DFT (PBE) gives CrTaO4 (chromium tantalate) (space group Cmmm) a density of states within about 0.2 eV of the Fermi level of 0.095 states/eV per atom, a spin polarisation near the Fermi level of 98.18 % and a largest spin moment on one atom of 2.786 μB.

DFT (PBEsol) gives the L10 CoPt (110) surface (5.6 Å film) a density of states within about 0.2 eV of the Fermi level of 1.678 states/eV per atom, a spin polarisation near the Fermi level of -66.10 % and a largest spin moment on one atom of 2.005 μB.

DFT (PBEsol) predicts that the (101) surface of TiSb2 (space group I4/mcm) (10.8 Å film) has a density of states within about 0.2 eV of the Fermi level of 0.630 states/eV per atom.

DFT (PBE) gives the FePtNi (11-20) surface (space group P3m1) (4.0 Å film) a density of states within about 0.2 eV of the Fermi level of 1.127 states/eV per atom, a spin polarisation near the Fermi level of -60.99 % and a largest spin moment on one atom of 3.002 μB.

DFT (PBE) predicts that TiTaAl4 (space group Amm2) has a density of states within about 0.2 eV of the Fermi level of 0.405 states/eV per atom.

DFT-LDA predicts that the (010) surface of RuIrO4 (space group Cmmm) (12.6 Å film) has a density of states within about 0.2 eV of the Fermi level of 0.555 states/eV per atom.

DFT (PBEsol) predicts that ZrPtSi2 (space group Pmc21) has a density of states within about 0.2 eV of the Fermi level of 0.498 states/eV per atom.

DFT (PBEsol) predicts that L21 Co2FeAl (remark: doubtful) has a density of states within about 0.2 eV of the Fermi level of 0.279 states/eV per atom and a spin polarisation near the Fermi level of 56.82 %.